Calculated properties

Calculations on the band of the antisymmetric Hf-O stretch of OH bonded to two Hf (mixed with the antisymmetric Hf-N stretch of NH bonded to three Hf; one mode per cell) at the reacting site after the step N-H* + HfCl4 → N-HfCl3* + HCl on aminated monoclinic HfO2(001), with 3.8 bridging NH2 and 3.8 bridging OH per nm² (1.1 nm² cell) with r²SCAN+rVV10 (remark: not checked against measurements; the product may have lower forms; less sure, as it couples to atoms that were held) yield a per-cell infrared absorption intensity for light polarized normal to the surface of 3.4 km/mol.
Calculations on the band of the C-H stretch of CH bonded to two C and Ru (5 modes per cell) at the reacting site before the step O-Ru(C5H5)(CO)2* + H2O → O-Ru(OH)(CO)2* + CpH (earlier: RuCpEt(CO)2 binds at O-H and loses Et as C2H6) on α-cristobalite SiO2(101) with 4.9 single silanols per nm² (1.6 nm² cell) with r²SCAN+rVV10 (remark: not checked against measurements) yield a per-cell infrared absorption intensity for light polarized normal to the surface of 7.7 km/mol.
With GGA-PBEsol, we obtain for the band of the wag of SiH2 bonded to C and Ge (mixed with the rock of CH3 bonded to Si; Si-C stretch of CH3 bonded to Si; one mode per cell) at the reacting site after the step SiH3CH3(g) → SiH2CH3* + H* (at the two atoms of one dimer (bare Si and bare Ge)) on clean Si(001)-2×1 (2.4 nm² cell) (remark: not checked against measurements; the product may have lower forms; rough, from few k-points) an IR band intensity per simulation cell (sum over both field directions parallel to the surface) of 28 km/mol.
Calculations on the band of the Al-O stretch of O bonded to Al, Ga and In (mixed with the In-O stretch of O bonded to Al, Ga and In; one mode per cell) at the reacting site after the step O-AlMe(OiPr)* + H2O → O-Al(OH)(OiPr)* + CH4 (earlier: AlMe2(OiPr) monomer binds at O-H and loses Me as CH4) on InGaZnO₄ (amorphous, surface OH: 6.9 nm⁻²) (1.2 nm² cell) with rev-vdW-DF2 (remark: not checked against measurements; one small patch, and a learned potential made the glass; the product may have lower forms) yield a per-cell infrared absorption intensity for light polarized normal to the surface of 16 km/mol.